## LiGe2MoO6 (C2/c)
HSE06 results
calculated smallest valence-to-conduction band separation at the same k-point: 2.83 eV

## CsInP2S7 (C2)
r2SCAN+rVV10 results
P–S nearest-neighbor distance: 2.02 Å
In–S nearest-neighbor distance: 2.60 Å
Cs–S nearest-neighbor distance: 3.53 Å

## BaGeSi (P213)
r2SCAN results
Ge–Si nearest-neighbor distance: 2.50 Å
Ba–Si nearest-neighbor distance: 3.40 Å

## GdRhIn2 (Cmcm)
r2SCAN results
partial DOS of Gd 5d states at E_F per eV and Gd atom: 0.61
partial DOS of Gd 4f states at E_F per eV and Gd atom: 0.033
partial DOS of Rh 4d states at E_F per eV and Rh atom: 0.36
partial DOS of In 5s states at E_F per eV and In atom: 0.049
partial DOS of In 5p states at E_F per eV and In atom: 0.36

## Ca2LaRu (Cmcm)
r2SCAN+rVV10 results
mean Bader atomic volume of calcium: 20.3 Å3
mean Bader atomic volume of lanthanum: 39.6 Å3
mean Bader atomic volume of ruthenium: 43.1 Å3

## Sc4CoCu2Zn (R-3m, No. 166)
r2SCAN results
per-atom electron population of the occupied Zn(3d) states: 9.9
E_F-referenced center of mass of the occupied Zn 3d partial DOS: -7.29 eV

## SrNi2Ir3 (P6/mmm, No. 191)
r2SCAN results
reflectance at 450 nm: 72 %
reflectance at 550 nm: 67 %
reflectance at 633 nm: 65 %
reflectance at 650 nm: 65 %

## Ca2Bi2Se5 (P-3m1, No. 164)
HSE06 results
calculated smallest valence-to-conduction band separation at the same k-point: 1.44 eV
calculated E_g^SOC: 0.70 eV
calculated minimum direct band gap with spin-orbit coupling: 0.70 eV

## LaTiVO6 (P3, No. 143)
r2SCAN results
mean Bader charge on lanthanum atoms: 2.30 e
mean Bader charge on titanium atoms: 2.30 e
mean Bader charge on vanadium atoms: 2.35 e
mean Bader charge on oxygen atoms: -1.16 e

## tricalcium diarsenide (P-3m1, No. 164)
r2SCAN+rVV10 results
m_e* (∥ ab): 0.89 m₀
effective electron mass in the c direction: 0.64 m₀

## FrEuPS4 (P21/m)
HSE06 results
calculated smallest valence-to-conduction band separation at the same k-point: 2.10 eV

## Rb3TbDy2O6 (C2/m, No. 12)
r2SCAN results
volume per atom: 17.1 Å³/atom

## CaCoRhAs2 (I-4m2, No. 119)
r2SCAN results
mean Bader atomic volume of calcium: 13.5 Å3
mean Bader atomic volume of cobalt: 13.3 Å3
mean Bader atomic volume of rhodium: 18.8 Å3
mean Bader atomic volume of arsenic: 20.7 Å3

## BaSi2O2N2 (Cmc21, No. 36)
HSE06 results
calculated energy gap: 4.44 eV
experimental value: BaSi2O2N2 (phase not stated): band gap = 6.6 eV

## Ba2ZnBiP (P21/m)
r2SCAN shifted to the HSE06 gap + SOC results
long-wavelength refractive index: 3.26
ε_∞: 10.7
refractive index at 589 nm: 3.18
long-wavelength birefringence: 0.873
birefringence at a wavelength of 589 nm: 0.681
photon energy hν at the 1 per micron onset of direct absorption: 0.96 eV

## Y2PdSi2 (C2/m, No. 12)
r2SCAN results
V_zz(Pd): 5.77 ×10²¹ V/m²
Pd quadrupolar asymmetry parameter η_Q: 0.00
unsigned quadrupole coupling constant (QCC) of Pd: 92.1 MHz
max. NQR freq. (Pd): 27.6 MHz

## BaCa2Mg (P4mm, No. 99)
r2SCAN results
unscreened Drude plasma energy: 2.63 eV
lowest bare plasma energy over all polarisations: 2.18 eV
lowest plasmon energy: 8.29 eV
plasmonic quality factor −ε_1/ε_2 at 633 nm: 1.1
α_s (opaque sample): 32 %
daylight transmission at 10 nm thickness: 55 %

## Mg3TeO6 (R-3)
GW (G0W0 from r2SCAN) results
calculated energy gap: 6.34 eV

## Rb2KUF6 (P21/c)
r2SCAN+U results
V_zz(Rb): -3.04 ×10²¹ V/m²
Rb quadrupolar asymmetry parameter η_Q: 0.91
unsigned quadrupole coupling constant (QCC) of Rb: 9.81 MHz
max. NQR freq. (Rb): 5.54 MHz
V_zz(K): -0.90 ×10²¹ V/m²
K quadrupolar asymmetry parameter η_Q: 0.10

## Ca2NiMnO6 (P312, No. 149)
r2SCAN+U results
density of states effective mass for electrons: 6.6 m₀
N_c at 300 K: 4.3e+20 cm⁻³
separation between the lowest conduction band and the next one of the same spin: 0.05 eV
energy separation to the opposite-spin conduction band minimum: 0.06 eV
m_h*: 4.4 m₀
hole DOS effective mass: 3.1 m₀

## Hf4GeAs3 (P-3m1, No. 164)
r2SCAN results
mean Bader charge on hafnium atoms: 1.68 e
mean Bader charge on germanium atoms: -1.79 e
mean Bader charge on arsenic atoms: -1.64 e

## Fr2KErCl6 (Fm-3m)
r2SCAN+rVV10 results
energy offset between the first and second valence bands: 0.00 eV

## ScTi2Zn3 (P4/mmm, No. 123)
r2SCAN results
ω_p: 2.71 eV
Fermi-surface rms average of v_F: 3.30 ×10⁵ m/s
ρ_0λ product: 23.3 ×10⁻¹⁶ Ω m²

## CsNdHgSe3 (Cmcm, No. 63)
r2SCAN+rVV10 results
ΔE_f: -1.46 eV atom⁻¹